Simulation summary

Crystal	Symmetry	Method	Result
Ca8Pt2In	C2/m, No. 12	r²SCAN	interband contribution to ε2 at 3 eV 4.4; interband contribution to ε2 at 5 eV 4.4
Ca2YHfP4	P2/m, No. 10	r²SCAN	interband contribution to ε2 at 0.5 eV 18; interband contribution to ε2 at 0.75 eV 16; interband contribution to ε2 at 1 eV 7.0; interband contribution to ε2 at 1.25 eV 9.9; interband contribution to ε2 at 1.5 eV 11; interband contribution to ε2 at 2 eV 9.2
Cu3ZnNi4O12	Im-3, No. 204	r2SCAN+U	interband contribution to ε2 at 3 eV 7.4; interband contribution to ε2 at 5 eV 4.6
LaPtAl11	C2/m, No. 12	r²SCAN	interband contribution to ε2 at 3 eV 14; interband contribution to ε2 at 5 eV 5.1